{"formula": "Re", "sg": "P6₃/mmc", "case": "cadmium impurity atoms dissolved", "xc": "PBEsol on r2SCAN geometries", "remark": "the same calculation in r2SCAN missed its lab check on differences between solutes", "equilibrium activation energy of diffusion by vacancies, from its most stable site [eV]": 4.98}